{"compound": "Sn2Ge3Se2Te3 (010)", "space_group": "Cm", "system": "8.3 Å film", "method": "SevenNet-0 (machine-learned potential)", "surface energy σ [J/m^2]": 0.17}